Computed values

According to HSE06@PBE, ZrSiC2 (P3m1) (P = 6 GPa) (remark: doubtful: the step to a band edge, which was taken from another method's bands, may not hold here) has a calculated band gap of 0.64 eV.

At the GGA-PBEsol level, In2GaAlO6 (Cm) shows an electron effective mass of 0.22 m_e.